Calculated properties

| formula | symmetry | case | method | remark | result |
|---|---|---|---|---|---|
| gaseous Te(OH)⁺ | - | triplet, cation of: hydroxotellurium | B2GP-PLYP-D3(BJ)//ωB97X-D3(BJ) | the singlet is spin-contaminated, so the true gap is probably about twice this | electronic energy of the singlet relative to the triplet 0.32 eV |
| amorphous indium zinc oxide with an atomic In:Zn ratio of 1:1 | - | In atom (bonded to 4 O; to 6 O without the defect; 2.56 Å from the defect) at an O vacancy (charge +2; the missing O was bonded to 3 In and 1 Zn; nearest metals In at 2.1 Å, Zn at 2.5 Å, In at 2.6 Å, In at 2.6 Å and In at 3.5 Å) | LAK on r²SCAN geometries | such values missed their lab check, which had only other elements; a learned potential made the glass; includes a lasting rearrangement of the glass | quadrupole coupling C_Q of ¹¹⁵In -277 MHz |
| interstitial C at the Σ11 (113)[1-10] symmetric tilt grain boundary in L12 Al3Sc | - | boundary loaded with 1.81 solute atoms per nm² | r²SCAN + Landauer transport | this method missed its lab check on pure metals' clean boundaries; may not be converged | specific resistance added to the clean boundary's 0.25 fΩ m²; specific resistance 1.99 fΩ m²; mean electron reflection probability 53.2 %; Landauer conductance per area 0.2679 ×10¹⁵ S/m² |
| Si-N cleavage reaction in the SiN_x wet etch by aqueous H3PO4 (model cluster Si(NH2)F2-NH2) | - | associative pathway, 3 additional explicit waters, etchant concentration 1 mol/L | ωB97M-V/SMD//B3LYP-D4 | this method missed its lab check; ωB97M-V's Si-N barriers are far below those from measured etch rates | Gibbs energy barrier at 25 °C (largest rise from the reactants or any minimum reached first) 54.6 kJ/mol; log10 of the Eyring rate per bond in s⁻¹ (25 °C, 1 mol/L of etchant) 3.2 |
| Si-terminated PtSi(011) slab (axes b < a < c) carrying adsorbed SiF | - | - | rev-vdW-DF2 | - | net Bader charge on the adsorbate 0.50 e; work function change on adsorption (one adsorbate per 1.58 nm²) 0.04 eV; highest harmonic wavenumber of the adsorbate 827 cm-1 |
| uncovered (110) face of molybdenum | - | surface Mo atom (bonded to 10 Mo, and to C and O of the adsorbate; level with the adsorbate-free surface's top heavy atom; one of 2 alike) beside intact adsorbed CoCp(CO)2, coverage = 0.89/nm2 | PBEsol ΔSCF on r²SCAN+rVV10 geometries | its lab check passed, but had no case like this | core-level Mo 3d5/2 binding energy (from the Fermi level, calibrated to one measured line) 227.90 eV; core-level Mo 3d5/2 binding-energy shift (relative to the substrate's own line) 0.01 eV |
| free-standing SnO2 in the rutile structure (P42/mnm, (100) slab, thickness = 6 cation layers) | - | 2×1 surface unit cell, area 30 Å², HCl adsorbed on both sides, 2 on each | one-shot HSE06 on r²SCAN+rVV10 orbitals and geometries | not checked against measurements; sensitive to the arrangement of H; a one-shot gap may be too wide; the k-mesh can miss a band edge | electron affinity (from the bulk band edge, mean of both faces) 6.34 eV |
| wurtzite beryllium monoxide | P63mc | boron-for-beryllium substitution, charge state +1, free-carrier scattering neglected, defect concentration 1 × 10²⁰ cm⁻³ | r²SCAN + T-matrix and Boltzmann transport | this method missed its lab check on dopants that give free carriers; the defect's scattering is probably a little low | mean phonon-defect scattering rate from the force-constant change alone (3 THz) 0.031 ns⁻¹; mean phonon-defect scattering rate from the force-constant change alone (4 THz) 0.13 ns⁻¹; mean phonon-defect scattering rate from the force-constant change alone (6 THz) 1.1 ns⁻¹; mean phonon-defect scattering rate from the force-constant change alone (8 THz) 5.0 ns⁻¹; mean phonon-defect scattering rate from the force-constant change alone (12 THz) 42 ns⁻¹; mean phonon-defect scattering rate from the force-constant change alone (16 THz) 100 ns⁻¹ |
| polar dissociation of an isolated LaOCl molecule to LaCl⁺ and O⁻ by electron impact | - | - | B2GP-PLYP-D3(BJ)//ωB97X-D3(BJ) | not checked against measurements | thermochemical threshold energy at 0 K 11.90 eV |
| CaMgSi2O6 (amorphous) | - | reaction Mg-O + H2O → Mg-OH + H-O of one molecule with one Mg-O bond, at one 2.02 Å bond picked for a low transition state and for a low product, with the attacked Mg bonded to 5 O, and the leaving O to 1 Si, 1 Mg and 1 Ca at angles of 88° and 118° to the bond | PBE0-D3(BJ) on r²SCAN+rVV10 geometries | a learned potential made the glass | calculated gap of the cell at Γ (before the molecule comes) 6.69 eV; calculated gap of the cell at Γ (with the molecule beside it, before it reacts) 6.59 eV |
| wurtzite GaN | P63mc | As on N's site next to interstitial H, in its lowest form at each charge | r2SCAN | not checked against measurements | transition level above valence band (+1/-1) 2.07 eV; pressure coefficient of the transition level's height above the valence band (+1/-1) -5 meV/GPa; pressure coefficient of the transition level's depth below the conduction band (+1/-1) 41 meV/GPa |
| trimethylsilylated α-cristobalite SiO2(101) (2.4 OSiMe3/nm², 2.4 OH/nm²) | - | N atom (in N2O; bonded to N and O) of reacted N2O (turned into CH3N2O (with CH3 from the slab, on Si)), coverage = 0.61/nm2 | r²SCAN on r²SCAN+rVV10 geometries | one of several forms of this termination; other products may be lower | Bader charge of N (ground state) 0.14 e; Bader charge of N (with the core hole, counting its charge) -0.21 e; adsorbate's gain of Bader electrons with the core hole (which overstates the charge transfer) 0.42 |
| clean RuAl(110) | - | S atom (bonded to 2 Ru and Al of the surface) of reacted COS (split into CO (on Ru) and S (on Al and Ru)), coverage = 1.00/nm2 | RPBE ΔSCF on r²SCAN+rVV10 geometries | not checked against measurements; other products may be lower | core-level S 2p3/2 binding-energy shift (relative to S bonded to C in gaseous COS, after adding the adsorbate-free surface's work function) -4.59 eV |
| amorphous gallium zinc oxide with an atomic Ga:Zn ratio of 1:5 | - | Ga atom (neighbours O at 1.84, 1.85 and 1.85 Å; nearest metal Zn at 3.13 Å; 1.65 Å from the defect) with the most spin in its sphere at an O vacancy (charge +1; the missing O was bonded to 2 Ga and 1 Zn; nearest metals Ga at 1.6 Å, Ga at 1.9 Å, Zn at 2.2 Å, Zn at 3.0 Å and Zn at 3.4 Å) | HSE06 on r²SCAN geometries | not checked against measurements; a learned potential made the glass; the structure isn't a minimum in HSE06; this method's Ga and In couplings were 30 to 70% too small in two measured radicals; the isotropic part lacks core polarization; this form is never the stable one in HSE06 | isotropic ⁶⁹Ga hyperfine coupling 1094 MHz; principal ⁶⁹Ga hyperfine value (smallest in size) 1029 MHz; principal ⁶⁹Ga hyperfine value (middle in size) 1033 MHz; principal ⁶⁹Ga hyperfine value (largest in size) 1219 MHz |
| reaction Ru(cymene)(chd)* → Ru(chd)* + cymene* on Ru(0001) precovered with 0.6 cymene per nm² | - | 1.59 nm² cell, chd: 1,3-cyclohexadiene, cymene: p-cymene | RPBE//rev-vdW-DF2 | the barrier may be too high, as the path starts above the reactants' lowest state; the clean surface's value is doubtful | energy of the transition state less that on the clean surface, both relative to the gas 0.31 eV |
| zinc-blende aluminum monophosphide | - | interstitial copper, q = +1 | PBEsol | - | distance from Cu to P (the 4 nearest P) 2.39 Å; stretching force constant between Cu and P (the 4 nearest P) 2.6 eV/Å²; distance from Cu to Al (the 6 nearest Al) 2.79 Å; stretching force constant between Cu and Al (the 6 nearest Al) 1.0 eV/Å² |
| Si3N4/GaN(1-100) interface | - | N atom (bonded to 3 Si at 1.74 to 1.82 Å; 4.8 Å into the amorphous Si3N4 from the interface) in a stack | HSE06 ΔSCF | atoms' shifts narrowly missed their lab check; one small model of the interface; includes this model's interface dipole | core-level N 1s binding-energy shift (relative to the mean line inside the GaN) -0.19 eV |
| gaseous AlH(NH2)⁺ | - | singlet, cation of: amidohydridoaluminium | ωB97X-D3(BJ) | - | zero-point energy 0.858 eV; lowest harmonic wavenumber 387 cm-1; highest harmonic wavenumber 3649 cm-1 |
| gas-phase ligand exchange Cu(Me-amd) + Al(CH3)3 → Cu(CH3) + Al(Me-amd)(CH3)2 | - | Me-amd: N,N'-dimethylacetamidinate | PBE0-D3(BJ)//ωB97X-D3(BJ) | not checked against measurements | reaction enthalpy at 298 K -128.3 kJ/mol |
| clean Si(100)-p(2×2) with buckled dimers | - | I atom (bonded to Hf, and to Si of the surface; one of 2 alike) of intact adsorbed HfI4, coverage = 0.85/nm2 | HSE06 ΔSCF on r²SCAN+rVV10 geometries | its lab check passed, but had no case like this | core-level I 3d5/2 binding energy (from the vacuum level of the adsorbate-free surface, calibrated to one measured line) 625.31 eV |
| bond scission of adsorbed Ti(CH3)Cl that gives TiCl* and CH3* on Si-terminated C54-type TiSi2(111) | - | - | rev-vdW-DF2 | this method puts whole depositions too far uphill | reaction energy (each species adsorbed separately) -0.40 eV |
| gaseous SnMeF2⁻ | - | singlet, anion of: difluoro(methyl)tin | ωB97X-D3(BJ) | - | Hirshfeld charge on the Sn atom 0.12 e; Hirshfeld charge on the methyl ligand -0.30 e; Hirshfeld charge on each F atom -0.41 e |
| wurtzite GaN with Mg on 8.33% of the cation sites and Si on 8.33% of the cation sites | - | (0001) film at 0% biaxial strain, one quasi-random Ga40Mg4Si4N48 cell, single domain | PBEsol | not checked against measurements | elastic constant C11 332 GPa; elastic constant C12 125 GPa; elastic constant C13 93 GPa; elastic constant C33 359 GPa; elastic constant C44 88 GPa |
| monoclinic ZrO2 | P21/c | N on O's site next to a vacancy of O, charge 0, spin 1/2, on the O site with 4 Zr at a mean 2.21 Å and the O site with 3 Zr at a mean 2.09 Å, about C1 symmetry, nucleus: Zr with 5 O at 2.09 to 2.18 Å and 1 N at 2.12 Å, 4.14 Å from the atom with the most spin | DD-PBE0 on HSE06 geometries | hardly checked against measurements for such a metal; the orbital term is left out, and may be large; the isotropic part lacks core polarization | axial ⁹¹Zr hyperfine coupling b (A∥ = a + 2b) -7.10 MHz |
| the gas-phase addition CrO2Cl2 + H2 → Cr(OH)2Cl2 | - | - | CCSD(T)//ωB97X-D3(BJ) | not checked against measurements; a large T1 diagnostic; its basis overbinds saddles with such heavy atoms, so the barrier is probably too low | activation enthalpy at 298 K (from separated reactants, singlet path) 93.0 kJ/mol |
| the gas-phase dissociation FeCpCl(CO)⁺ → FeCp(CO)⁺ + Cl | - | - | ωB97M-V//ωB97X-D3(BJ) | not checked against measurements; a ground state's spin is unsure | dissociation energy at 0 K 2.79 eV |
| CH3N(CH3)CH2CHN(CH3)CH3 on the Ni/Si-terminated NiSi(010) surface (b < a < c setting) | - | - | rev-vdW-DF2 | - | net Bader charge on the adsorbate -0.72 e; work function change on adsorption (one adsorbate per 1.16 nm²) -1.87 eV; highest harmonic wavenumber of the adsorbate 3032 cm-1 |
| *CH2CCCHCHC → *CHCCCHCHC + *H over Rh(211) | - | - | optB88-vdW//rev-vdW-DF2 | not checked against measurements | reaction energy (each species adsorbed separately) -0.05 eV |
| Si-terminated RhSi(011) surface (MnP type, axes b < a < c) with adsorbed C atoms | - | simulation cell of 1.58 nm² in the surface plane | r²SCAN+rVV10//rev-vdW-DF2 | not checked against measurements | mean formation energy per adsorbate (0.6 per nm², against CH4(g) and H2(g)) 3.09 eV; mean formation energy per adsorbate (2.5 per nm², against CH4(g) and H2(g)) 3.04 eV |
| *Mo(NH)(CO)2 → *Mo(CO)2 + *NH on β-Mo2N(001) (Mo/N-terminated) | - | - | harmonic transition-state theory on rev-vdW-DF2 | this method missed its lab check on barriers | log10 of the forward rate constant in s⁻¹ (200 °C) 5.7; log10 of the forward rate constant in s⁻¹ (300 °C) 7.1; log10 of the forward rate constant in s⁻¹ (400 °C) 8.0 |
| first intermediate in the aqueous oxidation of the Ge-Si bond of GeHF2-SiH3 (a cluster model of SiGe) by H2O2 | - | 3 further explicit waters, etchant at 1 mol/L, multistep oxidation; at this point: with the bond whole | ωB97M-V/SMD//B3LYP-D4 | - | Ge-Si Wiberg bond order (bond to the leaving group) 0.51; intrinsic atomic orbital charge on the central Ge 0.81 e; intrinsic atomic orbital charge on the leaving Si 0.78 e |
| monoclinic gallium sesquioxide | - | germanium-for-gallium substitution, q = +1 defects at 1x10^20 cm^-3 on fourfold (tetrahedral) Ga sites, ignoring scattering from mobile carriers | PBEsol (partly with r²SCAN force constants) + T-matrix and Boltzmann transport | the same calculation in r2SCAN missed its lab check on dopants that give free carriers; the defect's scattering is probably a little low; the longest shear waves are probably too slow | mean phonon-defect scattering rate (1 THz) 0.025 ns⁻¹ |